Ba2U(SH)S4 (Cmc21) | r2SCAN+rVV10 | unsigned on-site spin magnetic moment (U, w/ SOC): 1.03 μB
Ni-Pt compound Ni3Pt4 (R3) | r²SCAN | unsigned on-site spin magnetic moment (Ni, w/ SOC): 0.97 μB | unsigned on-site spin magnetic moment (Pt, w/ SOC): 0.32 μB | net μ_spin (SOC): 3.95 μB per formula unit
Hf-Co-Cu-Al compound Hf2CoCu3Al2 (P3m1) | r²SCAN | unsigned on-site spin magnetic moment (Co, w/ SOC): 1.10 μB
Hf-Co compound Hf3Co (Cmcm) | r²SCAN | unsigned on-site spin magnetic moment (Co, w/ SOC): 0.86 μB
CuOsF7 (Imma) | r²SCAN | unsigned on-site spin magnetic moment (Cu, w/ SOC): 0.74 μB | unsigned on-site spin magnetic moment (Os, w/ SOC): 1.31 μB
Cl5FTl2V (I4mm) | r2SCAN+U+rVV10 | unsigned on-site spin magnetic moment (V, w/ SOC): 0.76 μB
Cs2TlVI6 (cesium thallium vanadium iodide) (C2/m) | r2SCAN+U+rVV10 | unsigned on-site spin magnetic moment (V, w/ SOC): 2.03 μB
Ce3Th2PaN6 (cerium thorium protactinium nitride) (C2/m) | r²SCAN | unsigned on-site spin magnetic moment (Ce, w/ SOC): 0.71 μB
KMnSnCl5 (potassium manganese tin chloride) (C2/c) | r2SCAN+U+rVV10 | unsigned on-site spin magnetic moment (Mn, w/ SOC): 4.33 μB
V-Cr-Pt compound VCrPt3 (C2/c) | r²SCAN | unsigned on-site spin magnetic moment (V, w/ SOC): 1.49 μB | unsigned on-site spin magnetic moment (Cr, w/ SOC): 2.97 μB
Cr2NiIr2 (C2/m) | r²SCAN | unsigned on-site spin magnetic moment (Cr, w/ SOC): 2.36 μB
Ti-Cr-Bi compound Ti4CrBi2 (I4/mcm) | r²SCAN | unsigned on-site spin magnetic moment (Ti, w/ SOC): 0.28 μB | unsigned on-site spin magnetic moment (Cr, w/ SOC): 1.17 μB | net μ_spin (SOC): 0.27 μB per formula unit
Fe4Pt5Zn (P4/mmm) | r²SCAN | unsigned on-site spin magnetic moment (Fe, w/ SOC): 3.29 μB | net μ_spin (SOC): 14.33 μB per formula unit
W2Ni3Si (P63/mmc) | r²SCAN | unsigned on-site spin magnetic moment (Ni, w/ SOC): 0.44 μB | net μ_spin (SOC): 1.45 μB per formula unit
Hf4Co2Bi5 (P2/m) | r2SCAN+rVV10 | unsigned on-site spin magnetic moment (Co, w/ SOC): 0.67 μB
Rb3Cu2HgCl9 (rubidium copper mercury chloride) (P-3m1) | r2SCAN+rVV10 | unsigned on-site spin magnetic moment (Cu, w/ SOC): 0.40 μB
TlMnIn2O6 (thallium manganese indium oxide) (P1) | r2SCAN+U | unsigned on-site spin magnetic moment (Mn, w/ SOC): 3.38 μB
Na4Pa3NpN8 (sodium protactinium neptunium nitride) (R-3m) | r²SCAN | unsigned on-site spin magnetic moment (Np, w/ SOC): 1.75 μB | net μ_spin (SOC): 1.85 μB per formula unit
Se3TaTeW (Pm) | r2SCAN+rVV10 | unsigned on-site spin magnetic moment (W, w/ SOC): 0.17 μB
Rb2MnU3O11 (rubidium manganese uranium oxide) (R-3c) | r2SCAN+U | unsigned on-site spin magnetic moment (Mn, w/ SOC): 4.28 μB | net μ_spin (SOC): 4.99 μB per formula unit
YbPt2Si (ytterbium platinum silicide) (Pnma) | r²SCAN | unsigned on-site spin magnetic moment (Yb, w/ SOC): 0.30 μB
Mo-Ni-Pt compound MoNiPt4 (P2/c) | r²SCAN | unsigned on-site spin magnetic moment (Ni, w/ SOC): 0.98 μB
Ti-Fe-Pt compound Ti2FePt (P4/mmm) | r²SCAN | unsigned on-site spin magnetic moment (Ti, w/ SOC): 0.51 μB | unsigned on-site spin magnetic moment (Fe, w/ SOC): 2.06 μB
BiMn2I8 (bismuth manganese iodide) (C2/m) | r2SCAN+U+rVV10 | unsigned on-site spin magnetic moment (Mn, w/ SOC): 4.46 μB